(111)-oriented aluminum with a clean surface, etch step SF6(g) → 3 F (each on 1 Al) + SF3 (near the surface, with no covalent bond to it), where the SF3 is held as a cation (SF6 breaking its S-F bond), 1.10 nm² slab cell by transition-state theory on r²SCAN+rVV10 (remark: not checked against measurements; a structure isn't fully relaxed) => log10 of the rate per vacant site in s⁻¹ for barrier crossing from the gas phase, 1 Torr and 25 °C 1.9, log10 of the rate per vacant site in s⁻¹ for barrier crossing from the gas phase, 1 Torr and 250 °C 2.8, log10 of the rate per vacant site in s⁻¹ for barrier crossing from the gas phase, 1 Torr and 600 °C 3.5, log10 of the unimolecular rate constant in s⁻¹ at 25 °C, adsorbed state to transition state 9.5, log10 of the unimolecular rate constant in s⁻¹ at 250 °C, adsorbed state to transition state 11.4
α-quartz SiO2(0001) with 9.7 geminal silanols per nm², etch step (*O)2Si(OH)2 + HBr(g) → (*O)2SiBr(OH) + H2O(g) (HBr replacing OH), 1.44 nm² cell by transition-state theory on RPBE//r²SCAN+rVV10 (remark: r2SCAN+rVV10 missed its lab check on barriers) => log10 of the rate per vacant site in s⁻¹ for barrier crossing from the gas phase, 1 Torr and 25 °C -22.2, log10 of the rate per vacant site in s⁻¹ for barrier crossing from the gas phase, 1 Torr and 250 °C -11.7, log10 of the rate per vacant site in s⁻¹ for barrier crossing from the gas phase, 1 Torr and 600 °C -6.1
(2×1)-reconstructed Si(100) surface with each dimer atom capped by a single F, etch step (*Si)2(*SiF)CF + HF(g) → (*Si)(*SiF)CHF + *SiF (HF breaking the C-Si back bond; C in place of the reacting Si atom), A_cell = 1.18 nm² by transition-state theory on HSE06-D3(BJ)//r²SCAN+rVV10 with a ωB97M-V cluster correction (remark: r2SCAN+rVV10 missed its lab check on barriers) => base-10 logarithm of the reaction rate in s⁻¹ per unoccupied site, starting from the gaseous reactant at 1 Torr and 25 °C -23.0, base-10 logarithm of the reaction rate in s⁻¹ per unoccupied site, starting from the gaseous reactant at 1 Torr and 250 °C -11.8, base-10 logarithm of the reaction rate in s⁻¹ per unoccupied site, starting from the gaseous reactant at 1 Torr and 600 °C -5.8, common logarithm of the rate coefficient in s⁻¹ for crossing the barrier from the adsorbed state at 25 °C -18.6, common logarithm of the rate coefficient in s⁻¹ for crossing the barrier from the adsorbed state at 250 °C -5.3, common logarithm of the rate coefficient in s⁻¹ for crossing the barrier from the adsorbed state at 600 °C 1.8
stepped 4H-SiC(0001) surface with bilayer steps, H-terminated except at the reaction site, reaction H2(g) + Cl* → H* + HCl(g) (exchange with a surface group; the two bonds swap partners) at a surface C atom at a step's edge, adjacent C-H group, surface supercell of 2.62 nm² by transition-state theory on rev-vdW-DF2//r²SCAN+rVV10 (remark: not checked against measurements; other bonds change too) => log₁₀ of the rate of crossing the barrier from the gas, per free site, in s⁻¹, at p = 1 Torr and T = 1100 °C -3.7, log₁₀ of the rate of crossing the barrier from the gas, per free site, in s⁻¹, at p = 1 Torr and T = 1350 °C -2.3, log₁₀ of the rate of crossing the barrier from the gas, per free site, in s⁻¹, at p = 1 Torr and T = 1600 °C -1.3
Si(110) surface with its remaining dangling bonds terminated by H, reaction SiH3CH3(g) → SiH2CH3* + H* (dissociative adsorption) at two bonded surface atoms (bare Ge and bare Ge), in-plane supercell area 1.25 nm² by transition-state theory on HSE06-D3(BJ)//r²SCAN+rVV10 with a ωB97M-V cluster correction (remark: r2SCAN+rVV10 missed its lab check on barriers) => log₁₀ of the rate of crossing the barrier from the gas, per free site, in s⁻¹, at p = 1 Torr and T = 400 °C -1.2, log₁₀ of the rate of crossing the barrier from the gas, per free site, in s⁻¹, at p = 1 Torr and T = 600 °C -0.5, log₁₀ of the rate of crossing the barrier from the gas, per free site, in s⁻¹, at p = 1 Torr and T = 800 °C 0.0, log₁₀ of the rate of crossing the barrier from the gas, per free site, in s⁻¹, at p = 1 Torr and T = 1000 °C 0.4, log10 of the rate coefficient in s⁻¹ for crossing the barrier out of the adsorbed state at 400 °C 5.9, log10 of the rate coefficient in s⁻¹ for crossing the barrier out of the adsorbed state at 600 °C 7.3
(0001) surface of β-Si3N4 covered with 6.0 F/nm² and 6.0 NH/nm², ligand transfer F* + HCl → Cl* + HF, which hands Cl to a top Si atom (originally bonded to 3 N and 1 F), 1.50 nm² slab cell by transition-state theory on HSE06-D3(BJ)//r²SCAN+rVV10 (remark: r2SCAN+rVV10 missed its lab check on barriers) => log10 of the rate per vacant site in s⁻¹ for barrier crossing from the gas phase, 1 Torr and 150 °C -20.7, log10 of the rate per vacant site in s⁻¹ for barrier crossing from the gas phase, 1 Torr and 250 °C -16.3, log10 of the rate per vacant site in s⁻¹ for barrier crossing from the gas phase, 1 Torr and 350 °C -13.2, log10 of the unimolecular rate constant in s⁻¹ at 150 °C, adsorbed state to transition state -14.3, log10 of the unimolecular rate constant in s⁻¹ at 250 °C, adsorbed state to transition state -9.4, log10 of the unimolecular rate constant in s⁻¹ at 350 °C, adsorbed state to transition state -6.1
clean GaAs(001)-β2(2×4), reaction SiH4(g) → SiH3* + H* (dissociative adsorption; SiH3 goes to the As atom and H to the Ga atom) at a threefold atom at the trench's edge and the dimer atom that it bears (bare Ga and bare As), in-plane supercell area 2.55 nm² by transition-state theory on rev-vdW-DF2//r²SCAN+rVV10 (remark: r2SCAN+rVV10 missed its lab check on barriers) => log₁₀ of the rate of crossing the barrier from the gas, per free site, in s⁻¹, at p = 1 Torr and T = 400 °C -3.7, log₁₀ of the rate of crossing the barrier from the gas, per free site, in s⁻¹, at p = 1 Torr and T = 550 °C -2.4, log₁₀ of the rate of crossing the barrier from the gas, per free site, in s⁻¹, at p = 1 Torr and T = 700 °C -1.5, log10 of the rate coefficient in s⁻¹ for crossing the barrier out of the adsorbed state at 400 °C 3.4, log10 of the rate coefficient in s⁻¹ for crossing the barrier out of the adsorbed state at 550 °C 4.9, log10 of the rate coefficient in s⁻¹ for crossing the barrier out of the adsorbed state at 700 °C 5.9
Ge(110)-Cl surface, reaction P(SiH3)3(g) + Cl* → P(SiH3)2* + SiH3Cl(g) (exchange with a surface group; the two bonds swap partners) at a surface Ge atom, in-plane supercell area 1.36 nm² by transition-state theory on HSE06-D3(BJ)//r²SCAN+rVV10 (remark: not checked against measurements; includes the strain of a crowded layer) => log₁₀ of the rate of crossing the barrier from the gas, per free site, in s⁻¹, at p = 1 Torr and T = 300 °C -17.8, log₁₀ of the rate of crossing the barrier from the gas, per free site, in s⁻¹, at p = 1 Torr and T = 400 °C -15.3, log₁₀ of the rate of crossing the barrier from the gas, per free site, in s⁻¹, at p = 1 Torr and T = 500 °C -13.4, log10 of the rate coefficient in s⁻¹ for crossing the barrier out of the adsorbed state at 300 °C -10.5, log10 of the rate coefficient in s⁻¹ for crossing the barrier out of the adsorbed state at 400 °C -7.5, log10 of the rate coefficient in s⁻¹ for crossing the barrier out of the adsorbed state at 500 °C -5.3